DFT results

According to transition-state theory on r2SCAN+rVV10 (no better than guessing on published processes), the initial uptake of tricarbonyl(trimethylenemethane)ruthenium after the inhibitor acetylacetone (enol) (100 Pa; a full layer wherever it stays) on bare Co(0001) versus amorphous SiO2 with 4.1 OH per nm² (precursor at 10 Pa) (remark: this method missed its lab check on sticking probabilities; first steps on ideal surfaces, not a film's selectivity; one patch of a glass that a learned potential made; the reference surface relaxed to a lower form; the slab has a lower form; this approach missed its lab check on selectivity; uptake on Co(0001) is rough) has a log10[uptake rate on Co(0001) / uptake rate on SiO₂] at 150 °C of -12.2.